First-principles data

When Sc$_2$FeB$_6$ (Pbam) is calculated with r2SCAN, the imaginary dielectric function ε$_2$ (interband only) at 3 eV is 16 and the imaginary dielectric function ε$_2$ (interband only) at 5 eV is 8.2.